Simulation summary

V_O–H complex with a single H in low-density a-InGaZnO4 (density 4.75 g/cm³), charge +1, with H bonded to Ga at 1.69 Å, In at 2.12 Å, In at 2.34 Å, and 2.50 Å from the nearest O / r²SCAN (remark: a learned potential made the glass; this method's wavenumbers just missed their lab check) / highest hydrogen mode frequency, harmonic 1449 cm-1 / H Bader charge -0.47 e
α-cristobalite SiO2(101) with 4.9 Si-H per nm², etch step (*O)3SiH + HF(g) + H2O(g) → (*O)3SiF + H2(g) + H2O(g) (HF replacing H, with H2O as the proton's relay), 1.63 nm² cell / r2SCAN+rVV10 / ΔZPE‡ (relative to the adsorbed state) -0.06 eV / ZPE(TS) − ZPE(separated reactants) 0.11 eV / ZPE correction to the coadsorption energy of both molecules before reaction 0.17 eV / zero-point vibrational energy (ZPVE) correction to the reaction energy, with reactants and products at infinite separation -0.14 eV